Simulation summary

- ordered Ga0.5Al0.5Sb [Cm], (001) biaxial strain, ε∥ = +2%, ε⊥ = 0: GGA-PBE DOS within ~0.2 eV of EF 0.417 states/eV per atom, E_strain 6.629 meV atom⁻¹, mean in-plane normal stress in the tension-positive convention 2.155 GPa